## D022 niobium trialuminide (space group I4/mmm), geometry optimized at the r²SCAN level
LAK + Boltzmann transport with a constant relaxation time results
remark: the same calculation in r2SCAN missed its lab check on Hall coefficients for a constant mean free path; the mean Hall coefficient's sign depends on the scattering that is assumed
ordinary R$_{H}$ (B ∥ a, B → 0, 295 K): -78.2 ×10⁻¹⁰ m³/C
low-field ordinary Hall coefficient R$_{H}$ at 295 K for B ∥ c: 30.3 ×10⁻¹⁰ m³/C
ordinary ⟨R$_{H}$⟩ (295 K, B → 0, orientation average): -42.1 ×10⁻¹⁰ m³/C

## CrB-type strontium monosilicide, r2SCAN-relaxed structure, c < a < b
HSE06 + Boltzmann transport with a constant mean free path results
remark: the same calculation in r2SCAN missed its lab check; the mean Hall coefficient's sign depends on the scattering that is assumed; so anisotropic that a polycrystal's value can lie far from the mean
ordinary R$_{H}$ (B ∥ a, B → 0, 295 K): -22.0 ×10⁻¹⁰ m³/C
ordinary low-field Hall coefficient R$_{H}$ for B ∥ b at 295 K (negative for electrons): 18.6 ×10⁻¹⁰ m³/C
low-field ordinary Hall coefficient R$_{H}$ at 295 K for B ∥ c: -5.10 ×10⁻¹⁰ m³/C
ordinary ⟨R$_{H}$⟩ (295 K, B → 0, orientation average): -2.83 ×10⁻¹⁰ m³/C

## Bi$_{3}$Rh (space group Pnma), geometry optimized at the r²SCAN level, axis convention b < a < c
r2SCAN + Boltzmann transport with a constant relaxation time results
remark: this method missed its lab check on Hall coefficients for a constant mean free path; without dispersion, so weakly bound layers or chains may lie too far apart; the mean Hall coefficient's sign depends on the scattering that is assumed; so anisotropic that a polycrystal's value can lie far from the mean
ordinary R$_{H}$ (B ∥ a, B → 0, 295 K): -2.60 ×10⁻¹⁰ m³/C
ordinary low-field Hall coefficient R$_{H}$ for B ∥ b at 295 K (negative for electrons): -0.254 ×10⁻¹⁰ m³/C
low-field ordinary Hall coefficient R$_{H}$ at 295 K for B ∥ c: 1.92 ×10⁻¹⁰ m³/C
ordinary ⟨R$_{H}$⟩ (295 K, B → 0, orientation average): -0.313 ×10⁻¹⁰ m³/C

## Ga$_{5}$Pd$_{13}$ (space group C2/m), crystal structure from r²SCAN, cell edges b, c, a in order of increasing length
LAK + Boltzmann transport with a constant relaxation time results
remark: the same calculation in r2SCAN missed its lab check on Hall coefficients for a constant mean free path
ordinary ⟨R$_{H}$⟩ (295 K, B → 0, orientation average): -1.35 ×10⁻¹⁰ m³/C

## RhSn2 (space group I4/mcm), r2SCAN structure
r2SCAN + Boltzmann transport with a constant mean free path results
remark: this method missed its lab check; the bands' parts of the mean Hall coefficient nearly cancel, so unequal scattering could change even its sign
ordinary R$_{H}$ (B ∥ a, B → 0, 295 K): 2.50 ×10⁻¹⁰ m³/C
low-field ordinary Hall coefficient R$_{H}$ at 295 K for B ∥ c: 0.563 ×10⁻¹⁰ m³/C
ordinary ⟨R$_{H}$⟩ (295 K, B → 0, orientation average): 1.86 ×10⁻¹⁰ m³/C

## Sn$_{4}$Rh$_{6}$B (space group P6$_{3}$/mmc), geometry optimized at the r²SCAN level
HSE06 + Boltzmann transport with a constant mean free path results
remark: the same calculation in r2SCAN missed its lab check; a component's sign depends on the scattering that is assumed; so anisotropic that a polycrystal's value can lie far from the mean
ordinary R$_{H}$ (B ∥ a, B → 0, 295 K): 9.24 ×10⁻¹⁰ m³/C
low-field ordinary Hall coefficient R$_{H}$ at 295 K for B ∥ c: -0.710 ×10⁻¹⁰ m³/C
ordinary ⟨R$_{H}$⟩ (295 K, B → 0, orientation average): 5.92 ×10⁻¹⁰ m³/C

## LaGa6 (space group P4/nbm), r2SCAN structure
LAK + Boltzmann transport with a constant mean free path results
remark: the same calculation in r2SCAN missed its lab check; so anisotropic that a polycrystal's value can lie far from the mean
ordinary R$_{H}$ (B ∥ a, B → 0, 295 K): -11.3 ×10⁻¹⁰ m³/C
low-field ordinary Hall coefficient R$_{H}$ at 295 K for B ∥ c: -5.67 ×10⁻¹⁰ m³/C
ordinary ⟨R$_{H}$⟩ (295 K, B → 0, orientation average): -9.45 ×10⁻¹⁰ m³/C

## HgPd$_{5}$As (space group P4/mmm), geometry optimized at the r²SCAN level
r2SCAN + SOC + Boltzmann transport with a constant relaxation time results
remark: the same calculation in r2SCAN missed its lab check on Hall coefficients for a constant mean free path; a component's sign depends on the scattering that is assumed
ordinary R$_{H}$ (B ∥ a, B → 0, 295 K): 0.862 ×10⁻¹⁰ m³/C
low-field ordinary Hall coefficient R$_{H}$ at 295 K for B ∥ c: -1.37 ×10⁻¹⁰ m³/C
ordinary ⟨R$_{H}$⟩ (295 K, B → 0, orientation average): 0.119 ×10⁻¹⁰ m³/C

## AlNb$_{4}$C$_{3}$ MAX phase, geometry optimized at the r²SCAN level
r2SCAN + Boltzmann transport with a constant relaxation time results
remark: this method missed its lab check on Hall coefficients for a constant mean free path; so anisotropic that a polycrystal's value can lie far from the mean
ordinary R$_{H}$ (B ∥ a, B → 0, 295 K): -7.90 ×10⁻¹⁰ m³/C
low-field ordinary Hall coefficient R$_{H}$ at 295 K for B ∥ c: -3.82 ×10⁻¹⁰ m³/C
ordinary ⟨R$_{H}$⟩ (295 K, B → 0, orientation average): -6.54 ×10⁻¹⁰ m³/C

## tetragonal Mo5Si3 (space group I4/mcm), r2SCAN structure
LAK + Boltzmann transport with a constant mean free path results
remark: the same calculation in r2SCAN missed its lab check
ordinary R$_{H}$ (B ∥ a, B → 0, 295 K): -2.23 ×10⁻¹⁰ m³/C
low-field ordinary Hall coefficient R$_{H}$ at 295 K for B ∥ c: 1.58 ×10⁻¹⁰ m³/C
ordinary ⟨R$_{H}$⟩ (295 K, B → 0, orientation average): -0.962 ×10⁻¹⁰ m³/C

## Cu$_{2}$MgLa$_{2}$ (space group P4/mbm), geometry optimized at the r²SCAN level
PBEsol + Boltzmann transport with a constant relaxation time results
remark: the same calculation in r2SCAN missed its lab check on Hall coefficients for a constant mean free path
ordinary R$_{H}$ (B ∥ a, B → 0, 295 K): -3.97 ×10⁻¹⁰ m³/C
low-field ordinary Hall coefficient R$_{H}$ at 295 K for B ∥ c: -3.08 ×10⁻¹⁰ m³/C
ordinary ⟨R$_{H}$⟩ (295 K, B → 0, orientation average): -3.67 ×10⁻¹⁰ m³/C

## MoB (molybdenum monoboride) (space group I4$_{1}$/amd), geometry optimized at the r²SCAN level
HSE06 + Boltzmann transport with a constant mean free path results
remark: the same calculation in r2SCAN missed its lab check
ordinary R$_{H}$ (B ∥ a, B → 0, 295 K): -1.11 ×10⁻¹⁰ m³/C
low-field ordinary Hall coefficient R$_{H}$ at 295 K for B ∥ c: -0.596 ×10⁻¹⁰ m³/C
ordinary ⟨R$_{H}$⟩ (295 K, B → 0, orientation average): -0.938 ×10⁻¹⁰ m³/C

## Rh$_{2}$As (space group Fm$\bar{3}$m), geometry optimized at the r²SCAN level
PBEsol + Boltzmann transport with a constant mean free path results
remark: the same calculation in r2SCAN missed its lab check
ordinary Hall coefficient R$_{0}$ in the weak-field limit at 295 K (negative for electron-like carriers): 2.76 ×10⁻¹⁰ m³/C

## Pt$_{3}$Hf$_{2}$ (space group I4/mmm), geometry optimized at the r²SCAN level
PBEsol + Boltzmann transport with a constant mean free path results
remark: the same calculation in r2SCAN missed its lab check; the lattice has imaginary phonons at 295 K in one or more functionals; a component's sign depends on the scattering that is assumed
ordinary R$_{H}$ (B ∥ a, B → 0, 295 K): 1.15 ×10⁻¹⁰ m³/C
low-field ordinary Hall coefficient R$_{H}$ at 295 K for B ∥ c: -0.122 ×10⁻¹⁰ m³/C
ordinary ⟨R$_{H}$⟩ (295 K, B → 0, orientation average): 0.725 ×10⁻¹⁰ m³/C

## ReLu$_{2}$C$_{2}$ (space group Pnma), geometry optimized at the r²SCAN level, axis convention b < a < c
LAK + Boltzmann transport with a constant relaxation time results
remark: the same calculation in r2SCAN missed its lab check on Hall coefficients for a constant mean free path
ordinary R$_{H}$ (B ∥ a, B → 0, 295 K): -3.85 ×10⁻¹⁰ m³/C
ordinary low-field Hall coefficient R$_{H}$ for B ∥ b at 295 K (negative for electrons): 10.6 ×10⁻¹⁰ m³/C
low-field ordinary Hall coefficient R$_{H}$ at 295 K for B ∥ c: -4.54 ×10⁻¹⁰ m³/C
ordinary ⟨R$_{H}$⟩ (295 K, B → 0, orientation average): 0.732 ×10⁻¹⁰ m³/C

## PbCuLa (space group P6$_{3}$/mmc), geometry optimized at the r²SCAN level
LAK + Boltzmann transport with a constant relaxation time results
remark: the same calculation in r2SCAN missed its lab check on Hall coefficients for a constant mean free path; the mean Hall coefficient's sign depends on the scattering that is assumed; so anisotropic that a polycrystal's value can lie far from the mean
ordinary R$_{H}$ (B ∥ a, B → 0, 295 K): 25.4 ×10⁻¹⁰ m³/C
low-field ordinary Hall coefficient R$_{H}$ at 295 K for B ∥ c: 33.1 ×10⁻¹⁰ m³/C
ordinary ⟨R$_{H}$⟩ (295 K, B → 0, orientation average): 28.0 ×10⁻¹⁰ m³/C